DFT results

amorphous Al2O3 surface with an OH density of 7.2 nm⁻², reaction O-[C3H9Si]* + Hf(NMe2)4 → O-Hf(NMe2)3* + [C3H9Si]NMe2 (Hf(NMe2)4 = tetrakis(dimethylamido)hafnium) at a full inhibitor layer of (dimethylamino)trimethylsilane (bound by SiMe3(NMe2) + H* → SiC3H9* + C2H7N; 2.7 per nm²), less one molecule per cell,, surface cell area 1.11 nm² / r²SCAN+rVV10 (remark: not checked against measurements; one patch of a glass that a learned potential made; the slab has a lower form) / apparent activation energy relative to the separated reactants: 0.11 eV / ETS − EIS, with the adsorbed state as initial state (IS): 1.16 eV / ΔE, separated reactants → adsorbed products: -0.73 eV / overall energy change of reaction from isolated reactants to isolated products: -0.44 eV
amorphous Si3N4 with surface densities of 4.3 NH2 and 4.3 NH per nm², reaction N-[C3H7Cl2Si]* + Hf(NMe2)4 → N-Hf(NMe2)3* + [C3H7Cl2Si]NMe2 (Hf(NMe2)4 = tetrakis(dimethylamido)hafnium) at a full inhibitor layer of trichloro(propyl)silane (bound by Si(nPr)Cl3 + H* → SiC3H7Cl2* + HCl; 2.6 per nm²), surface cell area 1.16 nm² / rev-vdW-DF2//r²SCAN+rVV10 (remark: not checked against measurements; from a constrained structure, not a true saddle; its edge-sharing tetrahedra may be unusually reactive; one patch of a glass that a learned potential made; the slab has a lower form) / apparent activation energy relative to the separated reactants: 4.95 eV / ETS − EIS, with the adsorbed state as initial state (IS): 5.64 eV